compound & symmetry & system & method & remark & result \\
\hline
In2PAs & C2 & - & GFN1-xTB (tight binding) & without LO-TO splitting & highest zone-center phonon 336 cm-1 \\
HfNbTi2O8 & Pmmm & (001)-plane biaxial strain: -2.4% & r²SCAN & - & density of states within about 0.4 eV of the Fermi level 0.368 states/eV per atom; energy relative to the unstrained cell 26.81 meV/atom; mean in-plane stress, positive in tension -16.23 GPa \\
zinc-blende cadmium monoxide & - & (001)-plane biaxial strain: +0.75% & LDA & - & energy relative to the unstrained cell 0.134 meV/atom; mean in-plane stress, positive in tension 0.210 GPa \\
InGaNAs & P3m1 & +2% biaxial strain in the (0001) plane, other dimensions held & vdW-DF & - & computed band gap 0.00 eV \\